DFT results

amorphous TiO2 with 4.1 OH/nm², reaction O-[C3H9Si]* + Ru(EtCp)2 → O-Ru(EtCp)* + [C3H9Si]EtCp (Ru(EtCp)2 = bis(ethylcyclopentadienyl)ruthenium) at a full inhibitor layer of (dimethylamino)trimethylsilane (bound by SiMe3(NMe2) + H* → SiC3H9* + C2H7N; 3.4 per nm²), 1.46 nm² slab cell, gas phase at 10 Pa by transition-state theory on r2SCAN+rVV10 (remark: not checked against measurements; one patch of a glass that a learned potential made; with estimated vibrations) -> Arrhenius activation energy for product desorption into the gas phase at 250 °C 0.97 eV, log10 of the attempt frequency for desorption of the volatile product in s⁻¹ at 250 °C 18.1, common logarithm of k_des in s⁻¹ for the volatile product at 250 °C 8.8